r²SCAN on HSE06 geometries predicts that an Al substitutional on Si (AlSi) in quartz (SiO2) in P3_221 (charge +1, spin 1, about C2 symmetry, nucleus: O with 2 Si at 1.59 to 1.64 Å, 2.55 Å from the atom with the most spin, mean of 2 alike) (remark: HSE06, which gave the structure, may spread the hole too far) has a quadrupole coupling eQVzz/h of ¹⁷O of -4.70 MHz and a net spin on the atom (in its Voronoi cell) of 0.073 electrons.
HSE06 on r²SCAN geometries predicts that an O atom (bonded to 4 In at 2.07 to 2.34 Å) in amorphous indium-gallium oxide (2:1 In:Ga) (undefected host, quenched structure no. 2) (remark: such values missed their lab check; a learned potential made the glass) has a quadrupole coupling C_Q of ¹⁷O of 2.62 MHz.
ωB97X-D3(BJ) gives gaseous ZrOI⁻ (singlet, anion of: iodooxozirconium) a zero-point energy of 0.078 eV.
RPBE//r²SCAN+rVV10 gives the reaction Al* + 3 F* + 3 SiI4(g) → AlI3(g) + 3 SiFI3(g) at the added Al atom (originally bonded to 5 F) on α-AlF3(01-12) plus one AlF3 unit (1.92 nm² slab cell) (remark: r2SCAN+rVV10 missed its lab check on which materials etch) an overall reaction energy per atom removed of 1.19 eV.